{"formula": "hexagonal W₂SSe₃", "sg": "P-6m2", "xc": "GFN1-xTB (tight binding)", "energy relative to the P-3m1 order with 20% unlike pairs [meV/atom]": -8.787}